Calculated properties

We ran DFT (PBEsol) on Hf2CoIn (P4/mmm) (spins alternating (100) planes) and found that its net magnetic moment μ is 0.00 Bohr magnetons per atom. When Sc₂VAsO₈ (I4̄, tetragonal) (+1% axial strain in the [001] direction) is calculated with DFT (PBEsol), the ΔE vs. the undeformed cell is 0.491 meV/atom and the uniaxial tensile stress (negative in compression) is 1.812 GPa. When Mg6SSeTe4 (P3m1) is calculated with HSE06 hybrid DFT, the calculated energy gap is 2.67 eV. When Sc₆Sn₂S (P3̄m1, trigonal) is calculated with SevenNet-0 (machine-learned potential), the shear modulus (VRH average) is 13.49 GPa, the VRH Young's modulus is 38.24 GPa, the c11 is 100.9 GPa, the c12 is 63.47 GPa, the c13 is 66.91 GPa and the c33 is 96.01 GPa. When Ti₅Ga₂N₃ (R3̄m, rhombohedral) (P = 4 GPa) is calculated with DFT (PBEsol), the mean atomic volume is 11.8 Å3/atom. When Ag₂HgSiS₄ (Pmn2₁, orthorhombic) (-4.5% isotropic strain within the (001) plane) is calculated with HSE06 hybrid DFT, the mean atomic volume is 21.4 Å3/atom. When Co₂Fe (I4/mcm, tetragonal) is calculated with HSE06 hybrid DFT, the calculated energy gap is 0.00 eV. We ran DFT-LDA on Fe6Al2N (P4/mmm) (remark: doubtful: it includes the strain energy of another functional's geometry) and found that its E_f is -0.37 eV/atom. When LiMg₂AlSe₄ (I4̄, tetragonal) is calculated with HSE06 hybrid DFT, the E_f is -1.32 eV/atom. When Cs₂CeI₆ (P3̄m1, trigonal) is calculated with SOGGA11 (remark: doubtful: it includes the strain energy of another functional's geometry), the E_f is -0.99 eV/atom. When MoZrSnSe₆ (P312, trigonal) is calculated with r²SCAN+rVV10, the crystal density is 5.880 g cm⁻³, the avg. NN distance rNN is 2.596 angstrom, the cell length a is 6.569 angstrom, the c lattice constant is 5.892 angstrom and the average Mo-site bond length (6 nearest neighbors) is 2.559 angstrom. When Sc₂V₂O₇ (C2/m, monoclinic) (spin-unpolarized) is calculated with HSEsol (remark: doubtful: it includes the strain energy of another functional's geometry), the total energy referenced to the ferromagnetically initialised calculation is 493.2 meV per V atom.